DFT results

Sr8PtAu [C2/m] by DFT-LDA → density of states within about 0.4 eV of the Fermi level 0.906 states/eV per atom
SrInN [P4/nmm] by AM05 → density of states within about 0.4 eV of the Fermi level 0.168 states/eV per atom
FeAl [Imma], +1% equibiaxial strain in (001) by MS-PBEl (remark: doubtful: it relaxed to a cell whose proportions differ from the given one's by over 8%) → net moment 0.99 μB per atom
MgAgPtZn [F-43m] by GGA-PBEsol → energy of formation -0.44 eV per atom